Computed values

r2SCAN run on LiPO3 (lithium metaphosphate) [P21/c, monoclinic] finished: bulk modulus = 35 GPa [experimental value: LiPO3 (amorphous): bulk modulus = 35.1 GPa (293 K)]
r2SCAN run on Lu2Mo2C3 [C2/m, monoclinic] finished: bulk modulus = 173 GPa
r2SCAN run on Co3GeSi2 [P6/mmm, hexagonal] finished: bulk modulus = 198 GPa
r²SCAN+U run on GaSnMoO6 [P42nm, tetragonal] finished: bulk modulus = 227 GPa